Computed values

Within DFT-r2SCAN, B at a Σ17(530)[001] STGB of bcc W (most stable solute configuration, Γ = 1/0.88 atoms/nm²) is found to have a distance from the B solute to the nearest W atom of 2.21 Å, a Bader charge on the B solute atom of -1.12 e and a Voronoi polyhedral volume of the B solute atom of 11.3 Å^3.